{"compound": "Sr2Pt2Zn15", "space_group": "R-3m", "method": "r2SCAN meta-GGA", "energy width ΔE of the hyperbolic window [eV]": 0.00, "mean imaginary part of the interband dielectric function from 800 to 2500 nm": 69}